Formula & System & Theory & Remark & Result \\
\hline
isolated system of one neutral aluminum atom and one neutral krypton atom & lowest electronic state found & scalar-relativistic r²SCAN & - & HOMO eigenvalue at an interatomic distance of 0.5 Å -2.17 eV; HOMO eigenvalue at an interatomic distance of 0.6 Å -2.72 eV; HOMO eigenvalue at an interatomic distance of 0.7 Å -3.28 eV; HOMO eigenvalue at an interatomic distance of 0.8 Å -2.59 eV; HOMO eigenvalue at an interatomic distance of 0.9 Å -2.65 eV; HOMO eigenvalue at an interatomic distance of 1 Å -2.50 eV \\
O monovacancy close to the am-Al₂O₃/beta-Ga₂O₃(-201) heterointerface & 5.0 Å into the amorphous Al2O3 from interface 1, total charge +1, reaction: H in the O vacancy → the vacancy + H on a nearby anion & r²SCAN + transition-state theory with a kT/h prefactor & one path at one site in one model; the reactants have a lower arrangement; not checked against measurements & common logarithm of the forward rate coefficient in s⁻¹, with zero-point correction, at 125 °C -20.6; common logarithm of the forward rate coefficient in s⁻¹, with zero-point correction, at 400 °C -6.7 \\
KTaO₃ crystallized in a perovskite lattice & (001) film at +1% biaxial strain, space group Amm2, pseudocubic axes a ≤ b & r²SCAN+rVV10 & not checked against measurements & average polar shift of Ta in the a direction 0.057 Å; average Ta polar off-centering along b 0.057 Å; c component of the average Ta polar displacement 0.000 Å \\
aqueous [Ge(C3H4O3)(OH)2(H2O)] & trigonal bipyramidal, singlet, ligand bound by 1 alcohol O and 1 carboxyl O; ligand, in any protonation state: L-lactate & ωB97M-V/SMD//B3LYP-D4 with no outer waters & - & highest occupied orbital eigenvalue εH -10.281 eV; lowest unoccupied molecular orbital (LUMO) energy (state may be diffuse) 0.553 eV; Gibbs energy of solvation in a continuum solvent -130.6 kJ/mol; electric dipole moment 11.85 D \\